Calculated properties

Within r2SCAN+rVV10, Pt$_2$TaS$_6$ [C2/m] is found to have a volume per atom of 20.1 Å³ per atom.